Simulation summary

[r2SCAN+SOC] Cu5Au6 (Immm, no. 71), Au-site Cd (next to 5 Au and 6 Cu), 1 in 18: N(E) within ~0.4 eV of EF = 0.289 states/eV per atom
[r2SCAN+rVV10] Cu2SrO3 (Cmmm, no. 65), Sr-site Hf, 1 in 6: N(E) within ~0.4 eV of EF = 0.323 states/eV per atom
[DFT (r2SCAN)] SnCdS2 (P4/mmm, no. 123), neutral Cd self-interstitial, 32-atom cell: N(E) within ~0.4 eV of EF = 0.190 states/eV per atom
[DFT (PBEsol)] Pd3Se8 (R-3) (remark: doubtful: this method may have relaxed the cell to another structure than the given one): N(E) within ~0.4 eV of EF = 0.504 states/eV per atom
[v2-sregTM] Co5Cu2 (C2/m): N(E) within ~0.4 eV of EF = 0.840 states/eV per atom, spin polarization near EF = -64.16 %, largest atomic spin magnetic moment = 1.697 μB
[HISS] Sc6Sb5Se (C2/m): N(E) within ~0.4 eV of EF = 0.194 states/eV per atom
[r2SCAN+SOC] In2RhIr (P4/mmm, no. 123), neutral Rh-on-In antisite defect, 32-atom cell: N(E) within ~0.4 eV of EF = 0.480 states/eV per atom
[r2SCAN+rVV10] Pd2HfMg (Fm-3m, no. 225), Hf-site Zr, 1 in 8: N(E) within ~0.4 eV of EF = 0.564 states/eV per atom